Relaxed structures from a DFT study of interstitial H near the interface of amorphous SiO2 on monolayer MoS2

They can include metastable forms and reference structures, such as a clean host or a free molecule. Learned potentials proposed many of the starting structures, and made any amorphous part.

A periodic cell (H9Mo16O86S32Si41, net moment 1 μB), relaxed in r2SCAN+rVV10:
184
Lattice="12.6898 0 0 0 10.9897 0 0 0 22.2049" pbc="T T T"
H 10.397 9.904 0.347
S 10.381 10.9 1.317
S 0.872 0.05 1.481
S 4.028 0.045 1.484
S 7.188 0.05 1.472
S 2.444 2.799 1.494
S 5.623 2.793 1.493
S 8.807 2.788 1.512
S 11.955 2.794 1.511
S 0.866 5.534 1.505
S 4.032 5.529 1.504
S 7.202 5.519 1.506
S 10.383 5.523 1.512
S 11.967 8.241 1.499
S 2.458 8.275 1.522
S 5.616 8.274 1.491
S 8.785 8.254 1.487
Mo 0.861 1.873 3.046
Mo 4.034 1.876 3.042
Mo 7.21 1.87 3.045
Mo 7.207 7.359 3.046
Mo 2.447 10.122 3.049
Mo 5.616 10.118 3.038
Mo 8.785 10.098 3
Mo 11.966 10.097 3.007
Mo 10.38 1.924 3.118
Mo 2.449 4.62 3.064
Mo 5.617 4.615 3.061
Mo 8.79 4.618 3.069
Mo 11.974 4.629 3.067
Mo 0.863 7.361 3.065
Mo 4.039 7.358 3.059
Mo 10.373 7.359 3.057
S 10.368 0.027 4.54
S 0.846 0.038 4.593
S 7.214 0.033 4.585
S 4.033 0.053 4.595
S 2.45 2.779 4.609
S 5.62 2.777 4.607
S 8.774 2.797 4.644
S 11.99 2.811 4.623
S 0.866 5.541 4.63
S 4.036 5.531 4.622
S 7.202 5.539 4.618
S 10.376 5.537 4.62
S 2.452 8.292 4.614
S 5.63 8.284 4.593
S 8.784 8.296 4.596
S 11.959 8.295 4.606
H 4.86 8.805 6.797
O 11.147 1.354 7.099
H 11.814 6.697 7.237
O 4.607 9.566 7.331
H 10.778 0.543 7.464
O 10.974 3.954 7.658
H 10.238 8.358 7.702
O 11.027 6.637 7.789
O 9.703 9.168 7.755
O 0.633 2.725 7.914
Si 11.691 2.552 8.03
O 7.192 9.857 7.999
Si 5.649 10.088 8.446
Si 10.826 5.247 8.63
O 5.288 0.648 8.717
Si 8.416 9.08 8.731
O 3.097 2.13 8.864
O 8.025 7.552 9.083
Si 1.542 2.319 9.207
O 9.327 5.289 9.225
O 5.501 3.135 9.432
Si 4.56 1.834 9.514
O 6.609 5.413 9.474
O 11.38 2.226 9.608
O 0.913 0.901 9.76
O 11.981 5.111 9.754
Si 8.034 6.108 9.777
O 5.511 9.268 9.832
O 8.715 9.807 10.143
O 4.046 5.136 10.246
Si 5.53 4.512 10.27
Si 12.128 1.053 10.447
O 1.304 3.448 10.367
O 1.632 6.045 10.433
O 11.18 10.732 10.408
Si 0.569 4.855 10.702
O 3.656 7.651 10.704
Si 3.12 6.187 11.037
Si 4.516 8.944 11.043
O 9.104 1.222 11.13
O 4.405 1.564 11.105
Si 9.684 10.688 11.051
O 3.465 10.154 11.271
O 8.114 6.075 11.397
O 5.861 4.364 11.859
O 12.418 1.461 11.991
O 10.558 5.977 11.986
Si 3.739 0.512 12.13
O 9.138 3.659 12.172
O 0.172 4.975 12.288
O 6.971 2.135 12.399
Si 8.595 2.141 12.365
Si 9.142 5.283 12.352
O 5.439 8.747 12.366
O 0.737 10.069 12.501
O 9.727 10.089 12.563
O 2.352 1.144 12.657
O 3.109 5.947 12.651
O 12.535 7.599 12.739
Si 0.825 0.663 12.876
Si 11.882 6.128 12.898
Si 6.05 3.295 13.05
O 4.756 0.085 13.324
Si 0.692 8.766 13.453
Si 5.77 9.822 13.54
O 7.291 10.336 13.509
O 9.053 1.34 13.721
O 4.647 2.784 13.694
O 2.213 8.224 13.685
Si 8.841 10.707 13.788
O 8.863 5.593 13.903
Si 2.77 6.733 14.025
O 6.87 3.9 14.322
O 0.433 0.872 14.421
O 11.401 6.003 14.445
O 1.586 6.014 14.898
O 4.133 6.828 14.911
O 0.052 9.272 14.871
O 5.536 9.097 14.955
Si 9.893 6.045 15.059
Si 4.052 2.849 15.207
O 2.809 3.848 15.216
O 9.33 10.096 15.184
O 9.307 7.478 15.522
Si 0.263 10.728 15.564
O 3.552 1.4 15.713
Si 4.809 7.962 15.842
Si 6.759 3.671 15.924
Si 1.791 4.824 15.986
O 5.186 3.42 16.226
O 9.913 5 16.291
Si 9.225 8.905 16.267
O 7.596 2.352 16.394
O 1.618 10.707 16.439
O 11.741 0.213 16.479
O 0.496 3.944 16.458
O 3.654 8.691 16.713
O 7.357 4.915 16.784
Si 2.663 0.841 16.943
O 5.914 7.391 16.903
O 7.843 9.135 17.107
O 10.507 8.923 17.233
O 2.428 5.446 17.348
Si 8.836 4.916 17.496
O 9.594 1.115 17.586
O 1.88 2.051 17.671
Si 11.152 0.83 17.842
Si 8.353 2.105 17.82
Si 0.601 3.047 17.834
O 3.633 0.087 17.989
Si 6.655 8.402 17.958
Si 3.841 9.474 18.123
O 11.965 2.195 18.182
O 8.947 3.536 18.329
O 9.148 6.166 18.445
O 5.429 9.327 18.536
O 12.654 8.503 18.692
Si 11.141 9.087 18.707
H 6.753 0.822 18.761
Si 2.093 5.252 18.941
O 7.333 1.564 18.951
O 0.959 4.075 19.034
O 11.253 10.69 19.015
O 2.705 8.889 19.109
O 7.391 7.812 19.273
H 3.923 4.101 19.526
O 1.522 6.606 19.58
Si 8.874 7.227 19.635
Si 1.299 8.203 19.581
O 10.091 8.316 19.693
O 3.431 4.887 19.771
O 0.912 8.78 21.037
O 8.854 6.543 21.089
H 8.08 6.049 21.376
H 1.58 8.729 21.733

A periodic cell (H9Mo16O86S32Si41, net moment 1 μB), relaxed in r2SCAN+rVV10:
184
Lattice="12.6898 0 0 0 10.9897 0 0 0 22.2049" pbc="T T T"
H 11.009 8.767 0.337
S 11.826 8.293 1.354
S 0.846 0.01 1.495
S 3.999 0.001 1.513
S 7.159 0.007 1.505
S 10.325 0.021 1.484
S 8.754 2.749 1.499
S 2.422 2.759 1.511
S 5.587 2.752 1.512
S 11.939 2.756 1.493
S 0.848 5.511 1.531
S 3.999 5.495 1.533
S 7.163 5.491 1.509
S 10.353 5.479 1.49
S 5.578 8.243 1.519
S 8.73 8.26 1.496
S 2.423 8.23 1.563
Mo 10.328 7.334 3.018
Mo 11.919 10.083 3.015
Mo 0.832 1.834 3.055
Mo 4.004 1.834 3.066
Mo 7.175 1.835 3.064
Mo 10.346 1.838 3.051
Mo 2.42 4.571 3.09
Mo 5.589 4.576 3.076
Mo 8.765 4.579 3.052
Mo 11.937 4.587 3.052
Mo 0.872 7.299 3.146
Mo 4.016 7.322 3.095
Mo 7.178 7.328 3.06
Mo 2.414 10.082 3.074
Mo 5.585 10.08 3.073
Mo 8.75 10.08 3.053
S 0.807 0.001 4.606
S 3.997 0.015 4.624
S 7.177 0.007 4.625
S 2.414 2.731 4.63
S 5.592 2.744 4.629
S 8.77 2.75 4.616
S 11.934 2.758 4.593
S 4.011 5.485 4.646
S 7.188 5.494 4.62
S 10.346 5.507 4.593
S 5.612 8.242 4.624
S 8.769 8.242 4.606
S 11.918 8.249 4.576
S 10.346 10.982 4.587
S 0.826 5.466 4.664
S 2.441 8.257 4.665
H 4.854 8.761 6.852
O 11.109 1.377 7.115
H 11.79 6.702 7.182
O 4.602 9.533 7.37
H 10.802 0.542 7.483
O 10.975 3.973 7.655
H 10.234 8.367 7.683
O 9.703 9.179 7.743
O 11.021 6.654 7.76
O 0.627 2.732 7.903
Si 11.685 2.569 8.033
O 7.194 9.872 7.995
Si 5.654 10.1 8.454
Si 10.831 5.273 8.618
O 5.278 0.664 8.681
Si 8.42 9.097 8.724
O 3.098 2.155 8.847
O 8.023 7.571 9.084
Si 1.544 2.343 9.195
O 9.336 5.314 9.223
O 5.51 3.141 9.424
Si 4.559 1.846 9.494
O 6.617 5.423 9.466
O 11.388 2.255 9.617
O 11.994 5.152 9.736
O 0.92 0.927 9.762
Si 8.038 6.125 9.774
O 5.544 9.326 9.869
O 8.73 9.827 10.131
O 4.05 5.136 10.239
O 1.309 3.48 10.347
Si 5.537 4.519 10.26
O 1.648 6.077 10.425
O 11.191 10.757 10.409
Si 12.136 1.08 10.452
Si 0.579 4.889 10.685
O 3.704 7.656 10.679
Si 3.139 6.204 11.026
Si 9.693 10.707 11.046
O 9.113 1.241 11.125
O 4.405 1.559 11.082
Si 4.533 8.958 11.055
O 3.461 10.149 11.288
O 8.116 6.089 11.393
O 5.871 4.375 11.849
O 12.427 1.487 11.995
O 10.561 5.992 11.979
Si 3.743 0.52 12.122
O 9.141 3.676 12.171
O 0.181 5.003 12.271
Si 9.145 5.3 12.348
O 6.977 2.147 12.393
Si 8.602 2.157 12.362
O 5.44 8.753 12.389
O 0.739 10.092 12.497
O 3.127 5.974 12.641
O 9.727 10.105 12.557
O 2.361 1.161 12.653
O 12.534 7.622 12.73
Si 0.834 0.684 12.876
Si 11.887 6.148 12.888
Si 6.059 3.309 13.042
O 4.768 0.108 13.314
Si 0.695 8.786 13.446
O 7.296 10.345 13.524
Si 5.772 9.841 13.552
O 9.058 1.355 13.717
O 4.656 2.799 13.683
O 2.215 8.242 13.676
Si 8.848 10.722 13.787
O 8.87 5.613 13.9
Si 2.779 6.754 14.016
O 6.879 3.916 14.314
O 0.444 0.891 14.421
O 11.409 6.019 14.436
O 1.596 6.027 14.883
O 4.138 6.852 14.908
O 0.057 9.289 14.866
O 5.517 9.136 14.974
Si 9.903 6.064 15.053
Si 4.06 2.863 15.195
O 2.81 3.852 15.197
O 9.348 10.114 15.181
O 9.319 7.497 15.519
Si 0.275 10.742 15.561
O 3.57 1.413 15.708
Si 6.765 3.691 15.916
Si 4.807 7.981 15.851
Si 1.8 4.834 15.969
O 5.19 3.444 16.214
O 9.923 5.02 16.286
Si 9.237 8.924 16.264
O 7.599 2.371 16.388
O 0.503 3.961 16.448
O 1.637 10.715 16.427
O 11.759 0.227 16.482
O 3.649 8.687 16.737
O 7.366 4.934 16.775
Si 2.676 0.853 16.933
O 5.924 7.412 16.9
O 7.852 9.156 17.101
O 10.515 8.938 17.235
O 2.448 5.451 17.328
Si 8.843 4.934 17.49
O 9.604 1.136 17.57
O 1.885 2.061 17.654
Si 11.16 0.851 17.838
Si 8.36 2.122 17.811
Si 0.611 3.063 17.823
O 3.643 0.102 17.984
Si 6.666 8.423 17.954
Si 3.848 9.49 18.135
O 11.973 2.217 18.176
O 8.952 3.553 18.321
O 9.155 6.181 18.444
O 5.438 9.345 18.538
O 12.668 8.537 18.697
Si 11.151 9.11 18.707
H 6.772 0.829 18.76
O 7.346 1.578 18.944
Si 2.112 5.265 18.921
O 0.978 4.089 19.021
O 11.254 10.713 19.013
O 2.712 8.925 19.136
O 7.405 7.835 19.268
H 3.946 4.122 19.513
O 1.538 6.622 19.549
Si 8.885 7.246 19.631
Si 1.309 8.217 19.584
O 10.111 8.327 19.695
O 3.451 4.908 19.754
O 8.866 6.566 21.089
O 0.909 8.747 21.056
H 8.089 6.08 21.382
H 1.563 8.652 21.762

A periodic cell (H9Mo16O86S32Si41, charge +1), relaxed in r2SCAN+rVV10:
184
Lattice="12.6898 0 0 0 10.9897 0 0 0 22.2049" pbc="T T T"
S 5.544 2.644 1.496
S 8.708 2.641 1.501
S 2.366 2.656 1.485
S 11.872 2.651 1.486
S 0.776 5.397 1.495
S 3.956 5.385 1.497
S 7.126 5.388 1.503
S 10.291 5.393 1.503
S 2.37 8.128 1.534
S 5.546 8.139 1.501
S 11.861 8.134 1.512
S 8.708 8.153 1.514
S 0.765 10.882 1.488
S 3.953 10.89 1.491
S 7.121 10.886 1.506
S 10.284 10.883 1.503
Mo 0.777 1.737 3.035
Mo 3.949 1.734 3.042
Mo 11.88 4.482 3.046
Mo 7.123 1.728 3.06
Mo 10.295 1.729 3.055
Mo 2.365 4.479 3.052
Mo 5.536 4.472 3.056
Mo 8.713 4.47 3.059
Mo 0.765 7.218 3.064
Mo 3.965 7.21 3.055
Mo 7.129 7.223 3.057
Mo 10.284 7.221 3.065
Mo 2.364 9.985 3.051
Mo 5.531 9.974 3.058
Mo 8.703 9.971 3.069
Mo 11.873 9.972 3.06
S 2.36 2.644 4.602
S 5.531 2.642 4.613
S 8.714 2.64 4.62
S 11.891 2.657 4.586
S 0.773 5.388 4.617
S 3.952 5.385 4.615
S 7.125 5.387 4.614
S 10.293 5.386 4.614
S 2.368 8.144 4.605
S 5.542 8.134 4.607
S 8.702 8.136 4.628
S 11.873 8.141 4.621
S 0.775 10.901 4.604
S 3.942 10.903 4.604
S 7.112 10.89 4.623
S 10.289 10.888 4.612
H 4.829 8.685 7.009
O 11.128 1.378 7.138
H 11.907 6.78 7.331
O 4.656 9.561 7.365
H 10.806 0.556 7.525
O 10.998 3.981 7.665
H 10.258 8.377 7.693
O 9.728 9.192 7.739
O 11.052 6.666 7.759
O 0.647 2.74 7.908
O 7.234 9.911 8.018
Si 11.705 2.579 8.051
Si 5.691 10.134 8.468
Si 10.856 5.288 8.624
O 5.303 0.696 8.675
Si 8.456 9.121 8.738
O 3.123 2.181 8.845
O 8.049 7.596 9.09
Si 1.571 2.366 9.202
O 9.358 5.335 9.216
O 5.534 3.172 9.426
Si 4.585 1.876 9.495
O 6.64 5.454 9.471
O 11.415 2.276 9.636
O 12.025 5.179 9.737
O 0.954 0.956 9.785
Si 8.065 6.149 9.778
O 5.573 9.357 9.88
O 8.781 9.841 10.146
O 1.341 3.513 10.344
Si 5.565 4.548 10.267
O 4.077 5.164 10.254
O 1.68 6.112 10.428
O 11.231 10.782 10.44
Si 12.171 1.109 10.477
Si 0.613 4.921 10.686
O 3.741 7.686 10.696
Si 3.168 6.236 11.036
O 9.141 1.259 11.148
O 4.431 1.588 11.083
Si 4.567 8.991 11.072
Si 9.729 10.728 11.068
O 3.492 10.177 11.31
O 8.15 6.11 11.397
O 5.906 4.402 11.854
O 12.462 1.527 12.019
O 10.596 6.022 11.987
Si 3.776 0.555 12.133
O 9.177 3.701 12.188
O 0.22 5.037 12.273
O 7.01 2.174 12.421
Si 8.636 2.183 12.381
Si 9.18 5.327 12.355
O 5.478 8.792 12.407
O 0.764 10.132 12.526
O 9.76 10.126 12.581
O 2.397 1.195 12.675
O 3.147 6.01 12.654
O 12.564 7.656 12.758
Si 0.869 0.725 12.897
Si 11.923 6.176 12.893
Si 6.092 3.345 13.052
O 4.81 0.154 13.323
Si 0.722 8.824 13.468
Si 5.806 9.883 13.566
O 7.335 10.372 13.566
O 9.097 1.384 13.739
O 4.682 2.849 13.696
O 2.245 8.285 13.7
Si 8.888 10.752 13.81
O 8.904 5.648 13.907
Si 2.805 6.795 14.025
O 6.907 3.958 14.326
O 0.486 0.935 14.449
O 11.452 6.027 14.443
O 1.623 6.075 14.905
O 4.162 6.887 14.925
O 0.092 9.329 14.898
O 5.531 9.186 14.993
Si 9.947 6.081 15.055
Si 4.093 2.91 15.207
O 2.843 3.902 15.238
O 9.401 10.146 15.206
O 9.387 7.522 15.536
Si 0.308 10.786 15.582
O 3.59 1.46 15.715
Si 6.796 3.734 15.926
Si 4.838 8.017 15.856
Si 1.827 4.887 15.988
O 5.221 3.482 16.232
O 9.957 5.04 16.294
Si 9.296 8.946 16.272
O 7.629 2.417 16.408
O 11.798 0.272 16.518
O 0.535 4.016 16.486
O 1.663 10.757 16.468
O 7.395 4.981 16.785
O 3.678 8.716 16.763
Si 2.705 0.907 16.943
O 5.954 7.453 16.91
O 7.92 9.166 17.129
O 10.583 8.966 17.253
O 2.463 5.526 17.356
Si 8.874 4.976 17.493
O 9.634 1.19 17.593
O 1.919 2.108 17.685
Si 8.386 2.175 17.832
Si 0.644 3.109 17.849
Si 11.186 0.91 17.857
O 3.685 0.161 17.994
Si 6.711 8.452 17.962
Si 3.916 9.558 18.121
O 12.009 2.264 18.215
O 8.977 3.606 18.345
O 9.193 6.237 18.433
O 5.49 9.398 18.541
Si 11.134 9.173 18.743
H 6.801 0.879 18.777
Si 2.165 5.288 18.94
O -0.001 8.635 18.852
O 7.377 1.624 18.967
O 11.27 10.77 19.046
O 1.023 4.133 19.057
O 2.751 9.007 19.146
O 7.417 7.854 19.29
H 4.058 4.229 19.512
Si 1.398 8.231 19.507
O 1.594 6.661 19.607
Si 8.9 7.268 19.642
O 10.112 8.374 19.719
O 3.506 4.969 19.775
O 8.898 6.561 21.085
O 1.137 8.701 21.166
H 8.149 6.015 21.345
H 0.74 9.556 21.417
H 1.714 8.383 21.956

A periodic cell (H9Mo16O86S32Si41, net moment 1 μB), relaxed in r2SCAN+rVV10:
184
Lattice="12.6898 0 0 0 10.9897 0 0 0 22.2049" pbc="T T T"
H 1.987 8.289 0.255
S 2.23 2.701 1.486
S 5.429 2.677 1.484
S 8.59 2.693 1.494
S 11.743 2.714 1.486
S 3.84 5.374 1.457
S 7.011 5.43 1.495
S 10.177 5.448 1.507
S 0.659 5.452 1.498
S 5.433 8.182 1.5
S 8.593 8.201 1.508
S 11.749 8.191 1.511
S 7.006 10.933 1.493
S 10.165 10.937 1.504
S 0.61 10.963 1.468
S 3.836 10.951 1.481
S 2.277 8.209 1.63
Mo 0.633 1.79 3.039
Mo 3.828 1.784 3.034
Mo 5.415 4.497 3.043
Mo 11.761 4.538 3.049
Mo 3.893 7.141 3.048
Mo 7.017 7.265 3.05
Mo 5.416 10.039 3.046
Mo 2.196 10.135 3.049
Mo 7.01 1.768 3.051
Mo 10.171 1.786 3.053
Mo 2.25 4.521 3.051
Mo 8.594 4.52 3.054
Mo 0.631 7.264 3.07
Mo 10.169 7.278 3.064
Mo 8.58 10.022 3.062
Mo 11.754 10.03 3.062
S 2.235 2.689 4.596
S 5.417 2.677 4.604
S 8.589 2.691 4.615
S 11.758 2.719 4.59
S 0.659 5.44 4.62
S 3.846 5.38 4.637
S 7.003 5.428 4.603
S 10.171 5.441 4.612
S 2.289 8.21 4.557
S 5.425 8.182 4.585
S 8.58 8.187 4.622
S 11.756 8.196 4.627
S 6.993 10.936 4.615
S 10.16 10.941 4.606
S 0.625 10.976 4.632
S 3.83 10.963 4.596
H 4.956 8.907 6.732
O 11.16 1.343 7.144
H 11.788 6.645 7.107
O 4.705 9.633 7.315
H 10.871 0.499 7.509
O 11.027 3.946 7.669
O 11.069 6.627 7.749
H 10.315 8.381 7.703
O 9.793 9.198 7.778
O 0.682 2.709 7.915
Si 11.738 2.543 8.048
O 7.282 9.898 8.027
Si 5.732 10.124 8.451
Si 10.885 5.255 8.619
Si 8.502 9.109 8.749
O 5.373 0.68 8.758
O 3.161 2.146 8.866
O 8.107 7.579 9.093
Si 1.605 2.335 9.207
O 9.394 5.304 9.239
O 5.556 3.177 9.436
Si 4.625 1.87 9.525
O 6.677 5.449 9.482
O 11.45 2.248 9.637
O 12.045 5.145 9.743
O 0.987 0.924 9.791
Si 8.107 6.135 9.783
O 5.57 9.278 9.821
O 8.801 9.823 10.169
Si 5.595 4.551 10.277
O 4.115 5.185 10.262
O 1.37 3.483 10.351
O 1.697 6.081 10.435
O 11.26 10.756 10.444
Si 12.203 1.081 10.477
Si 0.633 4.887 10.688
O 3.706 7.697 10.741
Si 4.586 8.984 11.047
O 4.464 1.623 11.122
Si 3.179 6.226 11.05
Si 9.761 10.711 11.077
O 9.176 1.245 11.154
O 3.547 10.204 11.279
O 8.183 6.101 11.405
O 5.931 4.396 11.866
O 12.493 1.498 12.019
O 10.627 6.014 11.992
Si 3.815 0.558 12.143
O 9.211 3.689 12.189
O 0.239 5.004 12.278
O 7.043 2.167 12.418
Si 8.668 2.172 12.384
Si 9.213 5.315 12.358
O 5.52 8.796 12.367
O 0.809 10.105 12.526
O 9.803 10.119 12.593
O 2.427 1.177 12.687
O 3.16 5.976 12.665
O 12.609 7.63 12.758
Si 0.9 0.699 12.9
Si 11.956 6.156 12.897
Si 6.12 3.332 13.058
O 4.838 0.131 13.334
Si 0.761 8.799 13.473
Si 5.845 9.863 13.547
O 7.369 10.37 13.541
O 9.127 1.376 13.743
O 4.715 2.829 13.708
O 2.282 8.259 13.71
Si 8.919 10.743 13.814
O 8.936 5.63 13.912
Si 2.835 6.766 14.038
O 6.941 3.937 14.332
O 0.505 0.908 14.446
O 11.481 6.017 14.446
O 1.654 6.053 14.923
O 4.202 6.856 14.92
O 0.121 9.305 14.895
O 5.596 9.135 14.96
Si 9.975 6.073 15.061
Si 4.126 2.89 15.221
O 9.414 10.135 15.212
O 2.887 3.893 15.251
O 9.408 7.513 15.529
Si 0.334 10.762 15.585
O 3.616 1.441 15.72
Si 4.88 7.994 15.845
Si 6.836 3.707 15.933
Si 1.862 4.867 16.011
O 5.264 3.448 16.241
O 9.99 5.032 16.297
Si 9.315 8.933 16.282
O 7.679 2.392 16.406
O 11.818 0.248 16.51
O 0.571 3.984 16.489
O 1.69 10.741 16.463
O 3.723 8.719 16.722
O 7.432 4.954 16.79
O 5.986 7.426 16.904
Si 2.735 0.881 16.952
O 7.933 9.152 17.126
O 10.6 8.95 17.254
O 2.491 5.498 17.377
Si 8.911 4.957 17.502
O 9.666 1.154 17.612
O 1.954 2.085 17.694
Si 8.426 2.151 17.837
Si 11.223 0.871 17.868
Si 0.676 3.083 17.86
O 3.714 0.129 17.993
Si 6.73 8.429 17.964
Si 3.923 9.518 18.118
O 12.042 2.23 18.213
O 9.023 3.581 18.341
O 9.221 6.216 18.439
O 5.504 9.363 18.537
Si 11.191 9.125 18.741
H 6.844 0.857 18.799
O 0.033 8.566 18.798
O 7.403 1.619 18.967
Si 2.178 5.278 18.968
O 11.32 10.728 19.044
O 1.041 4.108 19.063
O 2.767 8.95 19.106
O 7.445 7.835 19.287
H 4.001 4.12 19.59
O 1.615 6.637 19.625
Si 8.928 7.251 19.65
Si 1.403 8.224 19.596
O 10.144 8.346 19.713
O 3.519 4.925 19.792
O 8.907 6.539 21.086
O 1.18 8.685 21.161
H 8.107 6.114 21.411
H 0.792 9.547 21.361

A periodic cell (H9Mo16O86S32Si41, charge -1), relaxed in r2SCAN+rVV10:
184
Lattice="12.6898 0 0 0 10.9897 0 0 0 22.2049" pbc="T T T"
S 0.865 0.017 1.434
S 4.039 0.017 1.425
S 7.211 0.019 1.435
S 10.381 0.013 1.431
S 2.452 2.772 1.427
S 5.63 2.769 1.434
S 8.802 2.764 1.436
S 11.971 2.768 1.428
S 0.871 5.517 1.432
S 4.041 5.514 1.44
S 10.39 5.511 1.442
S 2.467 8.248 1.446
S 5.626 8.257 1.442
S 8.8 8.269 1.444
S 11.964 8.251 1.439
S 7.209 5.507 1.451
Mo 7.214 1.849 2.993
Mo 10.388 1.846 2.99
Mo 0.87 1.852 2.985
Mo 4.039 1.852 2.98
Mo 2.455 4.597 2.993
Mo 5.623 4.594 3
Mo 8.806 4.592 2.998
Mo 11.975 4.6 2.989
Mo 0.87 7.344 2.993
Mo 4.041 7.339 3.004
Mo 7.22 7.345 2.996
Mo 10.382 7.342 2.998
Mo 2.456 10.09 2.987
Mo 5.623 10.098 2.991
Mo 8.794 10.09 2.995
Mo 11.969 10.087 2.988
S 0.866 0.02 4.543
S 4.033 0.031 4.535
S 10.379 0.009 4.536
S 2.454 2.762 4.544
S 5.623 2.759 4.549
S 11.978 2.773 4.531
S 5.632 8.262 4.545
S 7.208 0.02 4.553
S 8.805 2.758 4.553
S 0.867 5.513 4.552
S 4.037 5.507 4.558
S 7.217 5.509 4.553
S 10.388 5.509 4.552
S 2.453 8.265 4.554
S 8.797 8.26 4.556
S 11.97 8.259 4.553
H 4.792 8.908 6.758
O 11.157 1.397 7.061
H 11.814 6.734 7.326
O 4.551 9.661 7.307
H 10.719 0.622 7.429
O 10.96 3.989 7.666
H 10.168 8.327 7.748
O 11.008 6.657 7.847
O 9.617 9.127 7.771
O 0.625 2.752 7.916
Si 11.682 2.584 8.022
O 7.118 9.819 8.021
Si 5.582 10.079 8.48
Si 10.811 5.257 8.677
O 5.266 0.629 8.843
Si 8.344 9.059 8.767
O 3.077 2.102 8.9
Si 1.516 2.299 9.212
O 7.972 7.533 9.155
O 9.316 5.297 9.278
O 5.469 3.121 9.528
Si 4.52 1.827 9.613
O 11.341 2.229 9.583
O 6.613 5.36 9.584
O 0.854 0.875 9.705
O 11.975 5.094 9.782
O 5.404 9.179 9.804
Si 8.019 6.094 9.862
O 8.637 9.826 10.155
O 4.052 5.16 10.305
Si 12.078 1.038 10.414
O 1.276 3.408 10.385
Si 5.512 4.488 10.389
O 11.093 10.746 10.368
O 1.624 6.004 10.46
Si 0.559 4.821 10.736
O 3.577 7.66 10.818
Si 3.093 6.171 11.11
Si 4.47 8.947 11.088
Si 9.616 10.705 11.059
O 9.018 1.231 11.166
O 4.326 1.604 11.203
O 3.455 10.184 11.305
O 8.118 6.08 11.477
O 12.383 1.438 11.946
O 5.798 4.335 11.982
O 10.563 5.938 12.031
Si 3.688 0.519 12.22
O 9.102 3.648 12.217
O 0.167 4.927 12.317
Si 8.545 2.138 12.434
Si 9.143 5.267 12.423
O 5.455 8.789 12.367
O 6.927 2.141 12.533
O 0.702 10.035 12.481
O 9.702 10.086 12.557
O 2.28 1.112 12.728
O 3.072 5.891 12.709
O 12.554 7.557 12.742
Si 0.743 0.628 12.884
Si 11.897 6.096 12.934
Si 5.997 3.292 13.213
O 4.731 0.085 13.382
Si 0.704 8.74 13.457
O 7.291 10.355 13.544
Si 5.768 9.838 13.576
O 2.236 8.21 13.653
O 9.069 1.326 13.756
Si 8.85 10.694 13.815
O 4.633 2.776 13.912
O 8.893 5.572 13.976
Si 2.772 6.728 14.069
O 0.22 0.832 14.377
O 6.869 3.936 14.43
O 11.434 5.976 14.48
O 4.159 6.828 14.909
O 0.075 9.232 14.874
O 1.581 6.07 14.966
O 5.565 9.077 14.968
Si 9.942 6.01 15.123
O 9.378 10.054 15.181
O 2.902 3.998 15.406
Si 4.037 2.856 15.464
O 9.371 7.443 15.596
Si 0.347 10.701 15.555
Si 4.848 7.938 15.861
O 3.516 1.477 16.013
Si 6.798 3.68 16.035
Si 1.788 4.915 16.104
O 1.811 10.75 16.155
O 9.986 4.943 16.332
Si 9.275 8.893 16.298
O 7.662 2.346 16.427
O 5.248 3.458 16.403
O 0.466 4.051 16.522
O 11.904 0.123 16.597
O 3.718 8.64 16.764
O 7.454 4.897 16.901
O 5.991 7.348 16.872
O 7.882 9.126 17.107
Si 2.51 0.803 17.282
O 10.537 8.93 17.281
O 2.308 5.63 17.48
O 9.716 1.081 17.552
Si 8.948 4.844 17.571
O 2.011 2.366 17.733
Si 8.452 2.031 17.82
Si 11.272 0.81 17.894
Si 0.618 3.151 17.905
O 3.834 0.065 18.006
Si 6.722 8.341 17.953
Si 3.935 9.467 18.15
O 12.03 2.204 18.222
H 1.541 0.265 18.368
O 9.046 3.449 18.379
O 9.33 6.06 18.541
H 6.656 0.945 18.63
O 5.507 9.214 18.593
O 0.034 8.512 18.689
Si 11.207 9.089 18.739
O 7.451 1.401 18.923
O 0.8 4.232 19.116
Si 1.989 5.352 19.064
O 2.788 8.872 19.133
O 11.287 10.684 19.096
O 7.505 7.708 19.221
H 3.748 4.07 19.468
Si 1.359 8.29 19.628
Si 8.985 7.179 19.652
O 10.187 8.277 19.731
O 3.328 4.852 19.837
O 1.515 6.693 19.824
O 8.894 6.544 21.135
O 1.014 8.948 21.079
H 1.043 9.91 21.109
H 8.11 6.029 21.348
